First-principles data

| Crystal | System | Functional | Remark | log10 of the net rate per site in s⁻¹ at 150 °C, for this reaction in the absence of competing ones | log10 of the net rate per site in s⁻¹ at 250 °C, for this reaction in the absence of competing ones | log10 of the net rate per site in s⁻¹ at 350 °C, for this reaction in the absence of competing ones | log10 of the net rate per site in s⁻¹ at 450 °C, for this reaction in the absence of competing ones |
|---|---|---|---|---|---|---|---|
| hydroxylated monoclinic HfO2(-111), with 2.3 terminal OH and 2.3 bridging OH per nm² | reaction Mo(CO)6 → Mo(CO)5* + CO, 1.31 nm² cell, gas at 10 Pa | transition-state theory on optB88-vdW//r2SCAN+rVV10 | r2SCAN+rVV10 missed its lab check on sticking probabilities; with estimated vibrations | -5.8 | -4.8 | -4.0 | -3.5 |